Compound & Space group & System & Theory & Remark & Result & measured \\
\hline
Ag & Fm-3m & Mn substituting for Ag, 1 in 27 & GGA-PBEsol & doubtful: the k-mesh, or the interpolation on it, may be too coarse & density of states N(E) averaged over approximately E$_F$ ± 0.4 eV 0.306 states/eV per atom; spin polarization near E$_F$ -7.13 % & - \\
HfN & P63/mmc & (10-10) surface, 10.9 Å film & DFT-LDA & doubtful: it includes the strain energy of another functional's geometry & γ$_{surf}$ 2.6 J/m^2 & - \\
cubic magnesium zinc oxide Mg$_3$ZnO$_4$ & Pm$\bar{3}$m, No. 221 & Al$_{\mathrm{Zn}}$ center, 1-in-8 replacement & GGA-PBEsol & - & energy of substitution -1.8 eV & - \\
CsHgF3 & P4/mmm & neutral H interstitial, under +2% of biaxial strain in the (001) plane, 30-atom cell & r²SCAN & - & cell spin magnetic moment 1 μB; highest spin magnetic moment among all atomic sites 0.711 μB & - \\
monoclinic indium aluminum gallium nitride In$_4$AlGa$_3$N$_8$ & Pm, No. 6 & - & GGA-PBE & - & density 6.126 g cm⁻³; mean nearest-neighbour (NN) spacing 2.012 angstrom; a-axis length 5.886 angstrom; lattice parameter b 3.377 angstrom; cell parameter along the c axis 11.01 angstrom; β (conventional cell) 90.20 ° & - \\
hexagonal lanthanum(III) oxide(0001) surface & P$\bar{3}$m1, No. 164 & 18.5 Å thick film & GGA-PBE & - & CBM depth below vacuum 1.5 eV & La2O3 (P-3m1): electron affinity = 1.9 eV \\
Sn4S5Se3 & R3m & - & GGA-PBE & - & bulk modulus B$_0$ 35 GPa & - \\
alpha-lanthanum(III) sulfide(010) surface & - & 8.2 Å thick film & DFT-LDA & - & γ$_{surf}$ 1.1 J/m^2 & - \\
Mg2Zn & - & (001) film, about 14 Å thick, with In for the outermost Mg & GGA-PBEsol & - & work function Φ 4.0 eV & - \\
orthorhombic platinum nickel silicide PtNiSi$_2$(100) surface & Pmn2$_1$, No. 31 & 7.0 Å thick film & RPBE & doubtful: it includes the strain energy of another functional's geometry & γ$_{surf}$ 1.4 J/m^2 & - \\
4H-tin(IV) sulfide & - & atomically thin sheet, 5-layer & r2SCAN+rVV10 & doubtful & CBM depth below vacuum 5.4 eV & SnS2 (P-3m1): electron affinity = 4.16 eV (single crystal, 300 K, slight surface contamination, possible band bending, XPS and IPES) \\
WO3 & P4/nmm & Nb substituting for W, under -1% of biaxial strain in the (001) plane, 1 in 8 & GGA-PBEsol & - & energy of substitution 0.2 eV & - \\
monoclinic Cd$_3$Pb$_3$SeS$_2$Te$_3$ & Cm, No. 8 & - & RPBE & - & directional harmonic mean hole mass ⟨1/m$_h$*⟩⁻¹ 0.481 m0; formation energy referenced to the R3m phases of PbCdSeTe and PbCdSTe 0.805 meV atom⁻¹ & - \\
beta-gallia(100) surface & - & 6.0 Å thick film & GGA-PBEsol & - & calculated minimum direct band gap 2.254 eV & bulk Ga2O3 (β, C2/m): smallest direct gap = 4.9 eV (ARPES) \\
rhombohedral ScAsSe$_2$Te & R3m, No. 160 & P$_{\mathrm{Te}}$ center, 1-in-7 replacement & PBE+D3(BJ) & - & a-axis length 3.836 angstrom; cell parameter along the c axis 27.73 angstrom; mean dopant-site bond length (CN = 3) 2.423 angstrom; relative variation of the volume per atom -1.997 % & - \\
2H-TaS2 & P63/mmc & sheet, 2 layers & PBE+D3(BJ) & - & mean nearest-neighbour (NN) spacing 2.470 angstrom; distance between the outermost atomic planes 9.033 angstrom; mean interlayer distance 5.888 angstrom & - \\